Calculated properties

amorphous Al2O3 on bixbyite In2O3(001), O vacancy with added Cl (charge +1; 2.5 Å into the bixbyite In2O3 from the interface; nearest its centre are Cl at 0.0 Å, In at 2.4 Å and In at 2.5 Å) in a stack by PBEsol on HSE06 geometries (remark: atoms' shifts narrowly missed their lab check; one small model of the interface; includes a wider rearrangement of the stack) => In 3d ΔBE due to the defect (initial state, single atom, r = 2.4 Å from the defect centre) 0.32 eV, mean initial-state In 3d core-electron binding energy shift (ΔCEBE) induced by the defect on 2 atoms lying 2.5 Å from its centre 0.54 eV, O 1s ΔBE due to the defect (initial state, single atom, r = 2.7 Å from the defect centre) -0.04 eV, In 3d ΔBE due to the defect (initial state, single atom, r = 2.8 Å from the defect centre) 0.19 eV, O 1s ΔBE due to the defect (initial state, single atom, r = 2.8 Å from the defect centre) 0.32 eV, O 1s ΔBE due to the defect (initial state, single atom, r = 2.9 Å from the defect centre) -0.39 eV